{"formula": "oxygen interstitial close to the amorphous Al2O3/amorphous SiO2 interface", "case": "distance to interface 1 = 2.0 Å, in a-Al2O3, CN(Al) = 3 at q = +2, CN(Al) = 4 at q = -2", "xc": "r²SCAN", "remark": "one site in one model; shallow levels aren't counted; includes a wider rearrangement of the stack; the defect moves or rebonds away from this site", "q(EF = E_VBM), a-Al2O3 [e]": 1, "stable defect charge for the Fermi level at the bottom of the conduction band of amorphous Al2O3 [e]": -2}